| Crystal | Space group | Case | Method | Remark | Result |
|---|---|---|---|---|---|
| Si0.5Ge0.5(100)-(2×1):Cl (one Cl per dimer atom) | - | etch step (*Ge)GeCl3 + HCl(g) → *GeH + GeCl4(g) (HCl breaking the last Ge-Ge back bond; once the site has reacted with 2 Cl2), at the Ge that starts bonded to Cl at 2.17, Cl at 2.17, Cl at 2.18 and Ge at 2.57 Å, whose 2.57 Å bond breaks, 1.22 nm² cell | HSE06-D3(BJ)//r²SCAN+rVV10 | r2SCAN+rVV10 missed its lab check on barriers; includes the strain of a crowded layer; may include the relief of strain in an etched pit; one random arrangement of the alloy | energy barrier for the back reaction from the adsorbed product complex 2.36 eV |
| GaN(10-10) surface with one NH2 on every surface Ga atom and one H on every surface N atom | - | etch step *NH + HBr(g) → Br (held as an anion, near the surface but with no covalent bond to it) + *NH-H (HBr splitting its H-Br bond), 0.99 nm² cell | rev-vdW-DF2//r²SCAN+rVV10 | not checked against measurements; a barrierless path may exist; a higher saddle may lie on the way; a lower path may exist; the saddle covers only a later part of the step; the saddle covers only part of the step; the saddle may be that of another motion | reverse activation energy from an intermediate 2.15 eV |
| hafnium dioxide | - | lattice O atom given an initial recoil energy, monoclinic baddeleyite structure, axes a < b < c, β = 99°, bonded to 4 Hf, 192-atom cell at 0 K, kicked about 3° off the line of one of its bonds, away from that neighbour, 43° from pointing at a bonded neighbour, 129° from the c axis, on a line that passes 0.9 Å from the O atom 3.7 Å ahead, one trajectory after a recoil of 35.7 eV | r²SCAN molecular dynamics | - | PKA displacement magnitude Δr(t = 2.71 fs) 0.56 Å; PKA displacement magnitude Δr(t = 3.81 fs) 0.77 Å; PKA displacement magnitude Δr(t = 5.49 fs) 1.09 Å; PKA displacement magnitude Δr(t = 8.5 fs) 1.61 Å; PKA displacement magnitude Δr(t = 12.46 fs) 2.25 Å; PKA displacement magnitude Δr(t = 18.64 fs) 3.23 Å |
| amorphous phase of GeSe | - | reaction Ge-Se + HF → Ge-F + H-Se of one molecule with one Ge-Se bond, at one 2.4 Å bond picked as typical, with the attacked Ge bonded to 4 Se, and the leaving Se to 2 Ge at an angle of 98° to the bond, at the transition state | r²SCAN+rVV10 | a learned potential made the glass; the highest of 2 saddles | imaginary frequency ωi of the unstable mode in an otherwise rigid glass 594 cm-1; distance of the departing selenium atom from the attacked germanium atom 2.58 Å; d(Ge–F) between the attacked atom and the F from the molecule 2.13 Å; F(molecule)–H(transferred) distance 1.45 Å; r(leaving Se···transferred H) 1.56 Å |
| anatase TiO2 with 1 Sc for Ti and 1 P for Ti in 16 formula units | - | lowest arrangement found, stress-free, space group P1, the ideal anatase cell's axes a ≤ b | PBEsol | the same calculation in PBEsol on the r2SCAN+rVV10 structure missed its lab check | optical dielectric constant along the a axis 6.56; optical dielectric constant along the b axis 6.07; high-frequency relative permittivity parallel to the c axis 5.68 |
| Si(OH)3-SiH2SiH3(aq) | - | before any attack on the bond shown by the dash | ωB97M-V/SMD//B3LYP-D4 | - | Si-Si Wiberg bond order (bond to the leaving group) 0.89; IAO-derived charge of the silicon center 1.58 e; charge of the departing Si atom in the intrinsic atomic orbital basis 0.10 e; HOMO energy -9.724 eV; energy of the lowest unoccupied molecular orbital (which may be diffuse) 0.733 eV |
| cubic yttrium(III) oxide | Ia-3, No. 206 | Co-for-Y substitution, on the Y site with 6 O neighbours at a mean 2.28 Å, net spin 4 μB at charge 0 and 3 μB at charge -1 | DD-r²SCAN | a real capture probably passes through an excited state; the host also self-traps holes; such barriers missed their lab check, and real ones can be far lower | classical thermal barrier for hole capture from the 1D configuration-coordinate model, starting charge state -1 0.51 eV; Eb (Marcus), hole capture, q = -1 0.39 eV |
| one N atom on free-standing graphene with a divacancy rebuilt as three pentagons and three heptagons | - | - | RPBE-D3(0) on r²SCAN+rVV10 geometries | r2SCAN+rVV10 missed the one such barrier measured; bonds of the sheet break open; only between two bound sites, not for getting free; leaving the opening costs more; partly strain, at r2SCAN+rVV10's lattice constant | permeation barrier across the sheet relative to the landing site 0.40 eV |
| amorphous SiO2 surface with 4.1 OH groups per nm² | - | band of the O-H stretch of weakly hydrogen-bonded OH bonded to Si (one mode per cell) at the reacting site before the step O-H* + O-Ru(C5H5)* → (O)2Ru* + CpH (earlier: RuCp2 binds at O-H and loses Cp as CpH), 1.5 nm² cell | r²SCAN+rVV10 | not checked against measurements; one small patch, and a learned potential made the glass | integrated IR absorption intensity per cell, polarised along the surface normal 0.2 km/mol |
| one Ne atom on free-standing monolayer 1H-MoS2 with a vacancy of one Mo and all its six S neighbours | - | - | r²SCAN+rVV10 | r2SCAN+rVV10 missed its lab check on the few such cases measured | physisorption energy (negative if bound) -0.082 eV |
| bare rutile TiO2(110) | - | reaction MeOH → OMe* + H* (dissociative adsorption), 1.15 nm² cell | ωB97M-V//r²SCAN+rVV10 | not checked against measurements; sensitive to the slab's thickness | adsorption energy before reaction (negative if bound) -1.37 eV; reaction energy relative to the separated reactants -1.59 eV |
| β-Ga2O3, clean (010) surface | - | ordered monolayer of the thiol C10H5F17S (R-SH → RS* + H*, R = 1H,1H,2H,2H-perfluorodecyl, H* on a surface anion), 2.91 molecules per nm², 2 per cell | rev-vdW-DF2 | this kind of calculation missed its lab check | d_SAM (top uncoated-surface atom to top adsorbate atom, excl. H) 12.1 Å |
| amorphous Zn2SiO4 | - | reaction Zn-O + HF → Zn-F + H-O of one molecule with one Zn-O bond, at one 2.09 Å bond picked as typical, with the attacked Zn bonded to 4 O, and the leaving O to 1 Si and 3 Zn at angles of 89°, 104° and 121° to the bond | PBE0-D3(BJ) on r²SCAN+rVV10 geometries | the same calculation in r2SCAN+rVV10 missed its lab check on reaction energies; a learned potential made the glass; other bonds change too; the search is unsure in glasses with a metal; the molecule falls apart with no barrier | energy of the product minus that of the free molecule plus the empty glass 0.51 eV |
| amorphous In-Zn-O with In:Zn = 2:1 | - | O atom (bonded to 3 In and 1 Zn; 3.27 Å from the defect) at interstitial H (charge -1; as H on metal; nearest metals Zn at 1.6 Å, Zn at 2.2 Å, Zn at 2.7 Å, In at 2.8 Å and Zn at 3.0 Å) | r2SCAN | such values missed their lab check; a learned potential made the glass; usually not the lowest form at this charge; includes a lasting rearrangement of the glass; the sign means little, as η is near 1 | oxygen-17 quadrupolar coupling C_Q -1.98 MHz; ηQ 0.94 |
| aqueous-phase deprotonation reaction [Pt(C2H3N3)(H2O)3]²⁺ → [Pt(C2H3N3)(OH)(H2O)2]⁺ + H⁺ | - | ligand, in any protonation state: 1,2,4-triazole | PBE0-D3(BJ)/SMD//B3LYP-D4 with no outer waters and a literature proton hydration energy | the same calculation in ωB97M-V/SMD missed its lab check; the method's mean absolute error on like measurements is 4.1 log units | acidity constant pK_a at 25 °C 0.0 |
| capacitor at V = 0 (film: wurtzite Al0.86Sc0.14N (0001), both electrodes: TaN (111) with N termination) | - | 8 cation planes thick, ordered alloy with zigzag chains of the rarer cation, rock-salt TaN strained to fit the film, abrupt single-domain model, planes counted from the interface that the polarization points away from | r²SCAN+rVV10 | not checked against measurements; an electrode reconstructed | layer-resolved density of states at EF for cation layer 1 0.00021 per eV per cation; layer-resolved density of states at EF for cation layer 2 3.7e-05 per eV per cation; layer-resolved density of states at EF for cation layer 3 3e-06 per eV per cation; layer-resolved density of states at EF for cation layer 4 2.3e-06 per eV per cation; layer-resolved density of states at EF for cation layer 5 7.9e-06 per eV per cation; layer-resolved density of states at EF for cation layer 6 6.6e-05 per eV per cation |